DFT results

[GGA-PBEsol] Mg2ZnSb2 in P3m1, neutral V_Zn, 45-atom simulation cell: density of states within about 0.4 eV of the Fermi level = 0.197 states/eV per atom
[GGA-PBEsol] YFeCo3B in P6/mmm: density of states within about 0.4 eV of the Fermi level = 0.917 states/eV per atom, spin polarisation near the Fermi level = -28.90 %, largest spin moment on one atom = 2.519 μB [experiment: ordered moment 1.1 μB (for Fe, 300 K, 6i site, neutron diffraction)]
[r²SCAN] MnCoPdNi in P4_2/mmc, Au_Co, substitution level 1/8: density of states within about 0.4 eV of the Fermi level = 0.568 states/eV per atom, spin polarisation near the Fermi level = -50.09 %, net spin moment of the cell = 52.83 μB, largest spin moment on one atom = 3.930 μB
[HSE12] NiAs-type aluminum arsenide in P6_3/mmc, Ta_Al, substitution level 1/18: density of states within about 0.4 eV of the Fermi level = 0.155 states/eV per atom
[DFT-LDA] Ag3Al in C2/c, neutral V_Ag (next to 9 Ag and 3 Al), 32-atom simulation cell: density of states within about 0.4 eV of the Fermi level = 0.300 states/eV per atom
[HSE] La2AuZn4Al3 in P-4m2: density of states within about 0.4 eV of the Fermi level = 0.382 states/eV per atom
[rMS-RPBEl] A15 Ti3Au: density of states within about 0.4 eV of the Fermi level = 1.027 states/eV per atom
[r²SCAN+D3(BJ)] PtSeTe in P-3m1, Bi_Te, dopant: Bi, 25%: density of states within about 0.4 eV of the Fermi level = 0.324 states/eV per atom
[rev-vdW-DF2] Ti3PtSe6 in R-3, neutral V_Se, 30-atom simulation cell: density of states within about 0.4 eV of the Fermi level = 0.595 states/eV per atom
[GGA-PBEsol] Rh2NiAl3 in P4/mmm, neutral V_Al (14-fold site), 24-atom simulation cell: density of states within about 0.4 eV of the Fermi level = 0.331 states/eV per atom
[HSE] MgZr2In in P4/mmm, Zn_In, substitution level 1/8: density of states within about 0.4 eV of the Fermi level = 0.665 states/eV per atom
[GGA-PBEsol] Sn3Sb2Se6 in P-31m: density of states within about 0.4 eV of the Fermi level = 0.184 states/eV per atom, shear modulus (Hill average) = 18.46 GPa, Young's modulus (Hill average) = 48.36 GPa, elastic constant C11 = 53.69 GPa, elastic constant C12 = 28.83 GPa, elastic constant C13 = 35.76 GPa
[r²SCAN+rVV10] Sc2CrPt9 in P4/mmm: density of states within about 0.4 eV of the Fermi level = 0.790 states/eV per atom, spin polarisation near the Fermi level = 26.49 %, largest spin moment on one atom = 3.297 μB
[rev-vdW-DF2] rock-salt HfN in Fm-3m, Ag substituting for Hf, 1 in 27 (remark: doubtful): density of states within about 0.4 eV of the Fermi level = 0.260 states/eV per atom
[r²SCAN] C54-titanium disilicide, Cd_Si, dopant: Cd, 3.12%: density of states within about 0.4 eV of the Fermi level = 0.378 states/eV per atom
[BEEF-vdW] ScNi4Au in F-43m, neutral Ni_Au, 24-atom simulation cell: density of states within about 0.4 eV of the Fermi level = 1.192 states/eV per atom, spin polarisation near the Fermi level = -12.99 %, net spin moment of the cell = 1.809 μB, largest spin moment on one atom = 0.386 μB
[BEEF-vdW] In2SbAsSn2S2 in Pm: density of states within about 0.4 eV of the Fermi level = 0.128 states/eV per atom
[HSE] LaYP2 in R-3m: density of states within about 0.4 eV of the Fermi level = 0.051 states/eV per atom
[r²SCAN] SrAu2In in P63/mmc, neutral Au vacancy, 32-atom cell: density of states within about 0.4 eV of the Fermi level = 0.458 states/eV per atom
[r²SCAN+D3(BJ)] ordered Hf0.5Ti0.5Se1.75Te0.25 in Pm: density of states within about 0.4 eV of the Fermi level = 0.275 states/eV per atom
[r²SCAN] Ca2AgGa3Al4 in P-4m2, neutral Al_i, 30-atom simulation cell: density of states within about 0.4 eV of the Fermi level = 0.238 states/eV per atom
[GGA-PBEsol] CaLa2In9 in P4/mmm: density of states within about 0.4 eV of the Fermi level = 0.509 states/eV per atom
[rVV10] Sb3Se4 in R-3m, P_Se (3-fold site), substitution level 1/16: density of states within about 0.4 eV of the Fermi level = 0.394 states/eV per atom
[GGA-PBEsol] SrCa2In2Ge in Cmcm: density of states within about 0.4 eV of the Fermi level = 0.506 states/eV per atom